Compound, Space group, System, Functional, Total magnetic moment per atom [μB/atom]
BaMn2O6Sr, "P-6m2, no. 187", 1 + 1 superlattice, r2SCAN meta-GGA, 0.60